Computed values

1. lanthanum-doped ZrO2, antipolar orthorhombic phase (Pbca), 12.5% of cation sites doped, 3.12% of oxygen sites vacant as compensation, εxx = εyy = +2% referred to the polar phase's (111) plane, this phase's own lowest-energy orientation, one SQS realization, Zr28La4O62: r2SCAN+rVV10 (remark: not checked against measurements) computed E_gap (counting any defect levels) 4.0 eV
2. outward H diffusion at Rh(100), weakest-bound of 9 H adatoms per supercell (15.5 atoms/nm²), from its preferred site 2.15 to 4.3 Å below the surface to its preferred subsurface site in the top 2.15 Å, others still adsorbed: rev-vdW-DF2 (remark: not checked against measurements) overall activation barrier Ea (not ZPE-corrected) 0.46 eV, zero-point energy correction to the barrier 0.08 eV, rate prefactor ν at 300 °C 6.1e+12 s⁻¹
3. fluorine-passivated α-Al2O3(0001) with 15.3 fluorine atoms per nm², ligand transfer F* + SiH2Cl2 → Cl* + SiH2FCl, which hands Cl to a top Al atom (originally bonded to 3 O and 3 F), 1.37 nm² surface cell: transition-state theory on ωB97M-V//r2SCAN+rVV10 (remark: r2SCAN+rVV10 missed its lab check on barriers; a surface atom is also pulled from its site) base-10 logarithm of the forward rate per unoccupied site in s⁻¹, from the gas at 1 Torr, 150 °C -31.3, base-10 logarithm of the forward rate per unoccupied site in s⁻¹, from the gas at 1 Torr, 250 °C -25.0, base-10 logarithm of the forward rate per unoccupied site in s⁻¹, from the gas at 1 Torr, 350 °C -20.7, log10(k/s⁻¹) from the adsorbed state at 150 °C -23.3, log10(k/s⁻¹) from the adsorbed state at 250 °C -16.6, log10(k/s⁻¹) from the adsorbed state at 350 °C -12.0
4. amorphous indium zinc oxide with an atomic In:Zn ratio of 1:3, O atom (bonded to 1 In and 3 Zn; 3.42 Å from the defect) at an O vacancy (charge +2; the missing O was bonded to 2 In and 1 Zn; nearest metals In at 2.4 Å, In at 2.4 Å, Zn at 2.7 Å, Zn at 3.0 Å and Zn at 3.4 Å): r²SCAN (remark: not checked against measurements; a learned potential made the glass; without the cell's charged background, about 0.2 eV higher per unit of positive charge; with the core hole its sign may differ) initial-state contribution to the O 1s binding energy shift from the average over O atoms in the defect-free film 0.07 eV, initial-state O 1s core-level binding energy shift relative to the same atom in the defect-free structure -0.21 eV
5. OH-terminated α-cristobalite SiO2(101) with 4.9 OH nm⁻² as single silanols, reaction O-TaCl2(OH)2* + H2O → O-TaCl(OH)3* + HCl (co-reactant's ligand exchange; following O-H* + TaCl5 → O-TaCl4* + HCl and then O-TaCl4* + H2O → O-TaCl3(OH)* + HCl and then O-TaCl3(OH)* + H2O → O-TaCl2(OH)2* + HCl; the grafted Ta is bonded to one O and one OH of the surface), 1.63 nm² supercell: rev-vdW-DF2//r2SCAN+rVV10 (remark: not checked against measurements) E_ads before reaction (negative = bound) -0.79 eV, reaction energy from separated reactants to separated products 0.59 eV, reaction energy from separated reactants to separated products at the most favorable site found 0.12 eV, pre-desorption reaction energy E_rxn (vs. separated reactants) 0.04 eV, desorption energy E_des of the gaseous product 0.55 eV
6. O3 adsorbate on a clean GaSb(110) substrate, adsorbed without dissociation, 0.63/nm²: HSE06-D3//r2SCAN+rVV10 (remark: the same calculation in r2SCAN+rVV10 missed its lab check; at best metastable, as a reacted form is lower in r2SCAN+rVV10; a bond of the surface opens) adsorption energy, defined as E(adsorbate/surface) − E(surface) − E(free adsorbate) -2.23 eV
7. pristine Ru(0001), O atom (bonded to C and Ti) of intact adsorbed Ti(OiPr)4, adsorbate coverage of 0.63 per nm²: PBEsol ΔSCF on r2SCAN+rVV10 geometries (remark: not checked against measurements; a charge-transfer final state, so the main line may lie higher) core-level O 1s binding-energy shift (relative to O bonded to C and Ti in gaseous Ti(OiPr)4, after adding the adsorbate-free surface's work function) 0.15 eV
8. reaction Co(tmeda)Cl2* → Co(CH3N(CH2)CH2CH2N(CH3)CH3)Cl2* + H* on Si-terminated CoSi2(111) precovered with 2.7 N(CH3)2 per nm², 1.49 nm² cell, tmeda: tetramethylethylenediamine: optB88-vdW//rev-vdW-DF2 (remark: the same calculation in rev-vdW-DF2 missed its lab check on clean surfaces' barriers; further bonds break past the saddle) transition-state energy relative to the gas-phase reactant 0.10 eV
9. Ge(100)-(2×1), with one H on each dimer atom, reaction Ge-H* + TiCl4 → Ge-Cl* + TiHCl3 (ligand's swap with surface hydrogen), 1.28 nm² cell: HSE06-D3(BJ)//r2SCAN+rVV10 with a ωB97M-V cluster correction (remark: not checked against measurements) reactant adsorption energy (negative if bound) -0.60 eV, reaction energy from separated reactants to separated products 0.89 eV, pre-desorption reaction energy, from separated reactants to adsorbed products 0.29 eV, E_des of the gaseous product 0.60 eV
10. amorphous In-Ga-Zn oxide (In:Ga:Zn = 2:1:1), In atom (bonded to 6 O; 3.44 Å from the defect) at an O vacancy holding two H (charge +2; as one H on metal and a hydroxyl; the missing O was bonded to 1 In, 2 Ga and 1 Zn; nearest metals Ga at 1.7 Å, Zn at 2.0 Å, In at 2.2 Å, Ga at 2.9 Å and In at 3.8 Å): r²SCAN (remark: not checked against measurements; a learned potential made the glass; without the cell's charged background, about 0.2 eV higher per unit of positive charge; with the core hole its sign may differ) initial-state contribution to the In 1s binding energy shift from the average over In atoms in the defect-free film -0.24 eV, initial-state In 1s core-level binding energy shift relative to the same atom in the defect-free structure -0.12 eV
11. wurtzite GaN in P63mc, F on N's site next to Fe on Ga's site, charge +1, spin 2, about Cs symmetry, nucleus: Ga with 4 N at 1.91 to 1.96 Å, 3.22 Å from the atom with the most spin, mean of 2 alike: r2SCAN on HSE06 geometries CQ(⁶⁹Ga) 7.51 MHz, atomic spin population (Voronoi partitioning) 0.011 electrons
12. aqueous-phase scission of the aluminum–antimony bond in Al(OH)2(H2O)-SbH2 (a molecular model for AlSb) by H3PO4, pathway other than the lowest located, new ligand first coordinates at the metal center, 3 additional waters treated explicitly, 1 molar etchant: ωB97M-V/SMD//B3LYP-D4 (remark: this method missed its lab check; the metal has fewer neighbors than in many solids, so may react far more easily than its film; the metal may hold too few waters; ωB97M-V's barriers on metals are below measured ones) overall free-energy barrier ΔG‡ (25 °C, largest climb from the reactants or any earlier minimum) 36.1 kJ mol⁻¹
13. HfSiO4 in I41/amd, Al on Si's site next to Ti on Hf's site, charge +1, spin 1, about C1 symmetry, nucleus: Al with 4 O at 1.69 to 1.80 Å, part of the defect, 1.8 Å from the atom with the most spin: r2SCAN on HSE06 geometries (remark: the isotropic part lacks core polarization) a_iso(²⁷Al) -21.2 MHz, ²⁷Al dipolar hyperfine coupling b (A∥ = a_iso + 2b) 0.58 MHz
14. diffusion of the N self-interstitial along the (0001) twin boundary in WC-type TaN: GGA-PBEsol (remark: not checked against measurements) segregation energy of the defect from the TaN lattice interior (negative = trapped at the boundary) 0.12 eV
15. Al2SiO5/GaN(0001) interface, Ga atom (bonded to 3 N at 1.98 to 2.00 Å; 0.0 Å from the defect's centre; 0.8 Å into the GaN from the interface at the Ga face (0001) of GaN) at a Ga dangling bond (backed by three N) (charge 0; spin moment 1 μB; 0.8 Å into the GaN from the interface at the Ga face (0001) of GaN) in a stack: HSE06 ΔSCF (remark: atoms' shifts narrowly missed their lab check; one small model of the interface; the mean of any spin-split line) ΔEB(Ga 2p) relative to the same atom in the defect-free system 0.04 eV
16. rutile (TiO2), Ru_Ti defect, charge +1, spin 3/2, about D2h symmetry, nucleus: O with 3 Ti at 1.94 to 1.99 Å, 4.57 Å from the atom with the most spin, mean of 8 alike: PBEsol on HSE06 geometries Fermi contact hyperfine coupling a_iso of ¹⁷O -0.12 MHz, axial component of the ¹⁷O hyperfine tensor, (A∥ − A_iso)/2 -0.36 MHz, atomic spin population (Voronoi partitioning) 0.005 electrons